With r2SCAN, we obtain for half-Heusler TmPtSb a m$_{e}$* (DOS) of 0.045 m₀, an effective density of states in the conduction band at 300 K of 2.4e+17 per cm³, an E$_{CB2}$ − E$_{CB1}$ of 1.29 eV, a valence-band hole effective mass of 0.22 m₀, a hole density-of-states effective mass of 0.75 m₀ and an effective density of states at the valence band edge at 300 K of 1.6e+19 per cm³.

With HSE06, we obtain for Li$_{3}$Ni$_{2}$TiO$_{6}$ (C2/m, #12) a calculated E$_{g}$ of 0.00 eV.